Simulation summary

A defect pair of a Hf atom occupying an Al lattice site and an Y atom occupying an Al lattice site in alpha-Al₂O₃ (space group R3̄c, no. 167) (charge 0, spin 1/2, about C3 symmetry, nucleus: Al with 6 O at 1.82 to 1.99 Å, 2.9 Å from the atom with the most spin, mean of 3 alike) was studied in DFT-HSE06 (remark: the isotropic part lacks core polarization), where its a_iso(²⁷Al) equals 6.56 MHz and its b(²⁷Al) = (A_∥ − A_iso)/2 equals 0.44 MHz.